Task: estimate the MACE-MPA-0 (machine-learned potential) result for tetragonal CoCu in P4/mmm (remark: doubtful: the cell and its end members may not have kept one structure).
Answer: mixing energy relative to Co and Cu in the Fm-3m structure 176.0 meV atom⁻¹